1. Heusler Pd2TiSn (Fm-3m): MS2 E$_{form}$ -0.68 eV per atom
2. tungstic oxide (P$\bar{4}$2$_1$m), oxygen self-interstitial (O$_{i}$), in the growth that favours it most: r2SCAN with HSE06 band edges (remark: The perfect crystal gains by a distortion that a defect or a carrier set off in another calculation, so it is probably unstable at 0 K, and these numbers are for the undistorted form) formation energy E$_f$ of the defect with charge +2 for a Fermi level at the top of the valence band 0.05 eV, formation energy E$_f$ of the defect with charge +1 for a Fermi level at the top of the valence band 1.27 eV, formation energy E$_f$ of the defect with charge 0 for a Fermi level at the top of the valence band 2.69 eV, formation energy E$_f$ of the defect with charge -1 for a Fermi level at the top of the valence band 5.17 eV, formation energy E$_f$ of the defect with charge -2 for a Fermi level at the top of the valence band 6.80 eV
3. silver copper titanium telluride AgCuTiTe$_3$ (C2/m): r2SCAN with spin–orbit coupling (remark: The undoped crystal's own electrons and holes change the coefficient by 10 μV/K or more up to 10¹⁹ per cm³ at 300 K, up to 10²⁰ at 600 K and up to 10²⁰ at 900 K, and the second set's often at heavier doping and lower temperature too. Those values hang on the gap, and on giving electrons and holes the same relaxation time. r2SCAN usually makes a gap too narrow. HSE06 gives these bands a gap of 0.46 eV) undoped thermopower at 300 K with ∇T along the direction of best electrical conduction 17 μV K⁻¹, undoped thermopower at 600 K with ∇T along the direction of best electrical conduction 2 μV K⁻¹
4. Al0.75Ga0.25N/In0.3125Al0.6875N on GaN(0001): HSE06 with spin–orbit coupling (remark: this method failed a lab check: barrier for holes) valence band offset of the first layer with respect to the second layer -0.184 eV